First-principles data

crystal  system  functional  remark  result
O dangling bond (backed by one Si) with added H near the interface of amorphous SiO2 on monolayer MoS2  depth in a-SiO2 = 0.7 Å, relative to interface 2  r2SCAN+rVV10  one site in one model; this method missed its lab check  O–H bond length in charge state 0 0.963 Å; harmonic O–H stretching wavenumber in charge state 0 3757 cm⁻¹; O-H stretch wavenumber with anharmonic correction, charge 0 3556 cm⁻¹; harmonic ν̃(O–D) for defect charge 0 2735 cm⁻¹; O-D local vibrational mode (LVM) frequency with anharmonic correction, charge state 0 2628 cm⁻¹
O vacancy with added OH near the interface of nitrided SiO2 on the polar faces of 4H-SiC  0.9 Å deep in nitrided amorphous SiO2, counted from interface 1 (Si face (0001) of 4H-SiC)  r2SCAN meta-GGA  one site in one model; this method missed its lab check  O–H bond length in charge state +1 0.977 Å; harmonic O–H stretching wavenumber in charge state +1 3581 cm⁻¹; O-H stretch wavenumber with anharmonic correction, charge +1 3389 cm⁻¹; harmonic ν̃(O–D) for defect charge +1 2607 cm⁻¹; O-D local vibrational mode (LVM) frequency with anharmonic correction, charge state +1 2505 cm⁻¹
C_O + H near the interface of amorphous HfO2 on amorphous InGaZn4O7  depth in a-InGaZn4O7 = 6.2 Å, relative to interface 1  r2SCAN meta-GGA  one site in one model; this method missed its lab check  O–H bond length in charge state +7 0.970 Å; harmonic O–H stretching wavenumber in charge state +7 3672 cm⁻¹; O-H stretch wavenumber with anharmonic correction, charge +7 3487 cm⁻¹; harmonic ν̃(O–D) for defect charge +7 2674 cm⁻¹; O-D local vibrational mode (LVM) frequency with anharmonic correction, charge state +7 2575 cm⁻¹